Computed values

Compound; Space group; System; Method; Remark; Result
HI adsorbed on Si-terminated Mo3Si(110); -; -; rev-vdW-DF2; some starts fell apart, so it may be short-lived; "ΔZPVE on adsorption 0.04 eV; Bader charge on the adsorbate (net) 0.03 e; adsorption-induced work function change at a coverage of one adsorbate per 1.35 nm² -0.31 eV; maximum harmonic vibrational wavenumber of the adsorbate 1975 cm⁻¹"
W(CH3)6* dissociation to W(CH2)(CH3)5* + H* at the (110) surface of tungsten; -; -; optB88-vdW//rev-vdW-DF2; "the same calculation in rev-vdW-DF2 missed its lab check; a reactant or product has no intact minimum"; "activation energy from the adsorbed reactant 0.47 eV; E_TS − E(gas-phase reactant) -0.41 eV"
O⁻ + YF dissociation channel of isolated YOF⁻; -; -; ωB97M-V//ωB97X-D3(BJ); not checked against measurements; energy change on dissociation at 0 K 5.71 eV
fluorite-type PtGa2; Fm-3m; -; RPBE; not checked against measurements; "spin-summed Fermi surface area 36.6 Å⁻²; average Fermi velocity 10.5 ×10⁵ m/s; DOS at E_F 0.433 states/(eV atom)"
antiparallel bilayer of WSi2N4 in AbBcBbA CbBaBbC stacking; -; stacking listed bottom to top, anions in uppercase; r2SCAN+rVV10; not checked against measurements; energy relative to AbBcBbA BaAcAaB stacking 40.43 meV per unit cell
amorphous HfO2 film surface with an areal OH density of 6.7/nm²; -; "tetrakis(ethylmethylamido)hafnium adsorbed on a full inhibitor layer of aniline (bound by aniline + OH* → C6H6N* + H2O; 4.2 per nm²), 1.19 nm² supercell, gas pressure 10 Pa"; transition-state theory on optB88-vdW//r2SCAN+rVV10; "not checked against measurements; crowded by its periodic images; one patch of a glass that a learned potential made; with estimated vibrations"; log10 of the equilibrium fractional coverage of the molecular (non-dissociated) precursor state at 250 °C, ignoring its reactions -6.6
La,Ti-codoped t-Hf0.5Zr0.5O2 (P42/nmc) with 12.5% La and 6.25% Ti on the cation sublattice and 3.12% of O sites vacant for charge compensation; -; relaxed lattice parameters and positions (zero stress), one Hf13Zr13La4Ti2O62 SQS, no configurational averaging; r2SCAN+rVV10; the tetragonal cell is distorted, and is tetragonal only on average; "mean Bader net atomic charge on lanthanum 2.15 e; mean Bader net atomic charge on hafnium 2.72 e; mean Bader net atomic charge on zirconium 2.69 e; mean Bader net atomic charge on titanium 2.32 e; mean Bader net atomic charge on oxygen -1.35 e"
Si(110) slab with a single H atom adsorbed on every top-layer atom; -; band of the Si-H stretch of SiH bonded to three Si (4 modes per cell) at the reacting site after the step Si-H* + MoO2Cl2 → Si-MoO2Cl* + HCl, slab model with a cell area of 1.3 nm²; rev-vdW-DF2; the product may have lower forms; average length of the stretching bonds 1.503 Å